* LiNbS2 [R3m]: r²SCAN static relative permittivity 15.4
* Ca$_3$(SeO$_3$)$_2$Cl$_2$ [C2/m]: r²SCAN static relative permittivity 7.4
* AgSnBSe$_4$ [I-4]: r²SCAN+rVV10 static relative permittivity 11.0
* BeSnF$_4$ [P2$_1$]: r²SCAN static relative permittivity 8.2